First-principles data

vacant Al site near the boundary between Al$_2$O$_3$ and Al$_{0.25}$Ga$_{0.75}$N(0001) (0.8 Å into Al$_{0.25}$Ga$_{0.75}$N from interface 1, Ga-face Al$_{0.25}$Ga$_{0.75}$N (0001) / Al$_2$O$_3$, mixed 3 N, 1 O coordination) was studied in HISS (remark: one site in one model; includes a wider rearrangement of the stack; not converged with the cell's size; the same calculation in HSE06 missed its lab check), where its defect transition level (+2/+1) above E$_V$ of Al$_{0.25}$Ga$_{0.75}$N equals 2.04 eV and its defect transition level (+1/-1) above E$_V$ of Al$_{0.25}$Ga$_{0.75}$N equals 2.18 eV.

Within TASK, an N dangling bond (backed by two Si) with added F near the interface of Si3N4 on the polar faces of Al0.25Ga0.75N (4.6 Å into the amorphous Si3N4 from interface 2, the N face, (000-1), of Al0.25Ga0.75N against Si3N4) (remark: one site in one model; a lower structure may be missing; the passivant doesn't stay bonded at the defect; the defect moves or rebonds away from this site; a nearby site is lower; a lower state of another sort isn't counted; the same calculation in HSE06 missed its lab check) is found to have a defect transition level (0/-1) above E$_V$ of Al$_{0.25}$Ga$_{0.75}$N of 1.34 eV.

an N dangling bond (backed by three Ga) with added F near the interface of SiO2 on the polar faces of Al0.25Ga0.75N (1.1 Å into the Al0.25Ga0.75N from interface 2, the N face, (000-1), of Al0.25Ga0.75N against SiO2) was studied in HISS (remark: one site in one model; a lower structure may be missing; the passivant doesn't stay bonded at the defect; the defect moves or rebonds away from this site; a nearby site is lower; a lower state of another sort isn't counted; the same calculation in HSE06 missed its lab check), where its defect transition level (0/-1) above E$_V$ of Al$_{0.25}$Ga$_{0.75}$N equals 1.61 eV.